Calculated properties

crystal & symmetry & method & result \\
\hline
NbHfBi$_3$O$_9$ & P2$_1$, no. 4 & r2SCAN meta-GGA & electron effective mass along b 0.55 m0; m$_e$* (4° from [100]) 0.68 m0; electron effective mass at 4° from the normal to the ab plane 2.8 m0 \\
AuAs$_2$ & Pnnm, orthorhombic & r2SCAN meta-GGA & lightness in the CIE L*a*b* color space 80; a* coordinate in CIELAB color space -2; b* value -1; chroma C* 2 \\
TiFe3Rh4 & P4/mmm & r2SCAN meta-GGA & magnetic moment per atom 1.6 μB/atom \\
ZrAg$_5$ & C2/m, monoclinic & r2SCAN meta-GGA & real part of the dielectric function at 633 nm -7.9; ε$_2$ at 633 nm 17 \\
SrLaGaGe & Amm2 & r2SCAN meta-GGA & ħω_p (intraband, unscreened) 1.88 eV; minimum Drude plasma frequency over polarization directions 1.54 eV; lowest plasmon energy 11.87 eV; absorptance averaged over the solar spectrum in the opaque limit 53 %; daylight transmission at 10 nm thickness 27 %; hyperbolic spectral bandwidth Δ(ħω) 0.00 eV \\
Ge3SCl4 & Cc & r²SCAN+rVV10 & shortest Ge–Cl distance 2.29 angstrom; shortest Ge–S distance 2.40 angstrom \\
IrY$_4$SeS$_2$ & P2/m, no. 10 & r2SCAN meta-GGA & lightness in the CIE L*a*b* color space 60; a* coordinate in CIELAB color space -8; b* value -9; chroma C* 12 \\
marcasite-type cobalt diantimonide & - & r2SCAN meta-GGA & density of states at the Fermi energy including spin-orbit interaction 0.28 per eV per atom \\
ScAuAl$_2$ & P4/mmm, tetragonal & r2SCAN meta-GGA & 3d orbital population per Sc atom (occupied states) 2.1; occupied Sc 3d band centre relative to E$_F$ -1.99 eV; 5d orbital population per Au atom (occupied states) 9.5; occupied Au 5d band centre relative to E$_F$ -5.38 eV; 3p orbital population per Al atom (occupied states) 2.3; occupied Al 3p band centre relative to E$_F$ -3.38 eV \\
Sr$_2$TmWO$_6$ & C2/m, monoclinic & r²SCAN+U & m$_h$ at 3° to [001] 3.9 m0; b-axis hole mass m$_h$,b 3.9 m0; hole effective mass at 3° from the normal to the bc plane 40 m0 \\
Y$_4$SnTeSe$_2$ & P2/m, monoclinic & r²SCAN+rVV10 & average interband ε₂ between 800 and 2500 nm 11 \\
Ac$_2$PH$_2$Br & P-3m1, trigonal & r2SCAN meta-GGA & energy above the ground-state hull 0.0 meV/atom; E$_{coh}$ per atom 4.19 eV atom⁻¹; density ρ 6.96 g/cm3; SOC-corrected formation energy -1.446 eV atom⁻¹ \\
CsRb2AuO2 & Pnma & r²SCAN+rVV10 & average volume of cesium atoms by Bader partitioning 35.2 Å3; average volume of rubidium atoms by Bader partitioning 25.5 Å3; average volume of gold atoms by Bader partitioning 32.9 Å3; average volume of oxygen atoms by Bader partitioning 16.3 Å3 \\
LiScSi2O6 & P21/c & r2SCAN meta-GGA & ΔE(VB1–VB2) 0.00 eV \\
La$_2$PdPt$_3$Ga$_4$ & P-4m2, tetragonal & r2SCAN meta-GGA & ε$_2$ at 3 eV excluding the intraband (Drude) term 7.8; ε$_2$ at 5 eV excluding the intraband (Drude) term 7.1 \\
Y$_2$PtIn$_3$ & Pmm2, orthorhombic & r2SCAN meta-GGA & 5p orbital population per In atom (occupied states) 2.3; occupied In 5p band centre relative to E$_F$ -2.87 eV \\